We ran BLYP on the (11-20) surface of CrMo2CN2 [P-6m2] (4.2 Å film) and found that its electronic DOS in a window of about ±0.2 eV centered on the Fermi energy is 0.694 states/eV per atom.
When NbHf$_4$C$_2$N$_3$ [I4mm] is calculated with PET-OMAD-S (machine-learned potential), the lowest optical phonon frequency at Γ (imaginary shown as negative) is 82.78 1/cm.
We ran DFT (r2SCAN) on a neutral native Zr interstitial (Zr$_{\mathrm{i}}$) in Al$_8$NiZr$_2$ [P4/mmm] (44-atom cell) and found that its electronic DOS in a window of about ±0.4 eV centered on the Fermi energy is 0.360 states/eV per atom.
When substitutional Ga on the In site (GaIn) (site 1 of 2) in InKCl$_3$ [R3] (1 in 8) is calculated with hybrid DFT (HSE06) (remark: doubtful: it includes the strain energy of another functional's geometry), the substitution energy E$_{sub}$ is 0.3 eV.
When a neutral Se vacancy (site 2 of 2) in Mo2VSe2Te4 [P3m1] (36-atom cell, from the pure elements) is calculated with DFT (r2SCAN) (remark: doubtful: it includes the strain energy of another functional's geometry), the formation enthalpy is 1.5 eV.
When an atomically thin sheet of Ge₄SeSTe₂ is calculated with rMS-RPBEl (remark: doubtful), the electron affinity is 3.4 eV.
We ran r2SCAN+D3(BJ)-ATM on the (10-10) surface of La6AlTe2 [P-62m] (22.4 Å film) and found that its electronic DOS in a window of about ±0.2 eV centered on the Fermi energy is 1.232 states/eV per atom.
When Pt$_3$S$_4$Te$_2$ [C2/m] is calculated with r2SCAN+D3(BJ), the calculated largest gap near E$_F$ is 0.223 eV and the calculated energy gap between occupied and unoccupied states is 0.223 eV.
When substitutional Nb on the Zr site (NbZr) in TiZrMg$_2$N$_4$ [P2/m] (1 in 4) is calculated with PET-MAD-S 1.6+D3(BJ) (machine-learned potential), the substitution energy E$_{sub}$ is 1.2 eV.
When the (11-20) facet of Mo$_4$C$_3$ [R3m] (7.5 Å film) is calculated with hybrid DFT (HSE06), the calculated electronic band gap is 0.0 eV.
We ran DFT (r2SCAN) on YPdAu4 [R3m] and found that its electronic DOS in a window of about ±0.4 eV centered on the Fermi energy is 0.416 states/eV per atom.
When the (100) facet of strontium trisulfide (SrS$_3$) [P-42$_1$m] (10.0 Å film) is calculated with hybrid DFT (HSE06), the electron affinity is 3.5 eV.